Computed values

At the MACE-MPA-0 (machine-learned potential) level, CoAg4Cu3 (P3m1) shows a Voigt–Reuss–Hill shear modulus of 35.20 GPa, a modulus of elasticity (Hill average) of 95.06 GPa, a C11 of 168.8 GPa, a C12 of 101.3 GPa, a C13 of 62.15 GPa and a C33 of 167.5 GPa.
At the PET-OMAD-S (machine-learned potential) level, Zn2TiTe4 (I-42m) shows a Voigt–Reuss–Hill shear modulus of 11.92 GPa, a modulus of elasticity (Hill average) of 31.00 GPa, a C11 of 39.98 GPa, a C12 of 21.74 GPa, a C13 of 20.13 GPa and a C33 of 31.50 GPa.
According to PET-OMAD-S (machine-learned potential), Ir5Ag (P4/mmm) has a Voigt–Reuss–Hill shear modulus of 158.5 GPa, a modulus of elasticity (Hill average) of 400.9 GPa, a C11 of 589.2 GPa, a C12 of 134.4 GPa, a C13 of 181.0 GPa and a C33 of 408.4 GPa.
At the PET-MAD-S 1.6+D3(BJ) (machine-learned potential) level, GaVO4 (P1) shows a Voigt–Reuss–Hill shear modulus of 46.52 GPa, a modulus of elasticity (Hill average) of 112.8 GPa, a polycrystalline Poisson's ratio ν (Hill average) of 0.212, a polycrystalline P-wave velocity of 5.375 km s⁻¹, a S-wave velocity of the polycrystalline material of 3.248 km s⁻¹ and a ΘD (elastic) of 472.4 K.
At the PET-OMAD-S (machine-learned potential) level, ordered Zn0.5Mg0.5Se (Cm) (ordered, space group Cm) shows a Voigt–Reuss–Hill shear modulus of 18.39 GPa, a modulus of elasticity (Hill average) of 49.48 GPa, a maximum zone-centre vibrational frequency of the computational cell of 320.2 cm-1, an energy relative to the ordered Pmc21 structure of 2.880 meV atom⁻¹, a polycrystalline Poisson's ratio ν (Hill average) of 0.345 and a polycrystalline P-wave velocity of 4.281 km s⁻¹.
According to PET-OMat-S (machine-learned potential), Zr4WMn5 (P4/mmm) has a Voigt–Reuss–Hill shear modulus of 58.13 GPa, a modulus of elasticity (Hill average) of 154.5 GPa, a C11 of 293.9 GPa, a C12 of 93.12 GPa, a C13 of 82.54 GPa and a C33 of 254.5 GPa.
According to PET-OMat-S (machine-learned potential), Ni3Li (Pmm2) has a Voigt–Reuss–Hill shear modulus of 62.33 GPa, a modulus of elasticity (Hill average) of 162.2 GPa, a polycrystalline Poisson's ratio ν (Hill average) of 0.301, a polycrystalline P-wave velocity of 5.574 km s⁻¹, a S-wave velocity of the polycrystalline material of 2.974 km s⁻¹ and a ΘD (elastic) of 447.8 K.
At the PET-OMat-S (machine-learned potential) level, TiB12 (Fm-3m) (on the lattice of HfB12) shows a Voigt–Reuss–Hill shear modulus of 181.4 GPa, a modulus of elasticity (Hill average) of 420.1 GPa, a C11 of 356.9 GPa, a C12 of 128.7 GPa, a C44 of 247.5 GPa and a polycrystalline Poisson's ratio ν (Hill average) of 0.158.